First-principles data

Si, interstitial Ni by HSE06 (remark: shallow levels aren't counted) → only stable charge 0 e
zinc-blende Si₀.₅Ge₀.₅ in #216, Sn-C pair (Sn_Ge–C_Si), modeled as an ordered alloy by HSE06 (remark: C_Si–Sn_Ge(0) can rearrange into a lower defect; shallow levels aren't counted) → only stable charge 0 e
GaAs, Zn-S pair (Zn_Ga–S_As) by HSE06 (remark: shallow levels aren't counted) → only stable charge 0 e
Ge, Sn-Bi pair (Sn_Ge–Bi_Ge) by HSE06 (remark: shallow levels aren't counted) → only stable charge 1 e
ZnGaInO₄ in #10, Hf-Ga pair (Hf_In–Ga_Zn), modeled as an ordered alloy by HSE06 (remark: shallow levels aren't counted) → only stable charge 2 e
InP, Se-Cd pair (Se_P–Cd_In) by HSE06 (remark: shallow levels aren't counted) → only stable charge 0 e
4H-SiC in #186, N-B pair (N_C–B_Si) by HSE06 (remark: shallow levels aren't counted) → only stable charge 0 e
GaN, Al-Al pair (Al_Ga–Al_Ga) by HSE06 (remark: shallow levels aren't counted) → only stable charge 0 e
CuAu-I ordered In₀.₅Ga₀.₅As in #115, Zn-Sn pair (Zn_Ga–Sn_In), modeled as an ordered alloy by HSE06 (remark: shallow levels aren't counted) → only stable charge 0 e
bixbyite In2O3 in Ia-3, Hf on In's site next to Si on In's site by HSE06 (remark: shallow levels aren't counted) → only stable charge 2 e
romarchite (SnO), Y-N pair (Y_Sn–N_O) by HSE06 (remark: N_O–Y_Sn(0) has rearranged away from the named sites; shallow levels aren't counted) → only stable charge 0 e
GaP, Te-Cd pair (Te_P–Cd_Ga) by HSE06 (remark: shallow levels aren't counted) → only stable charge 0 e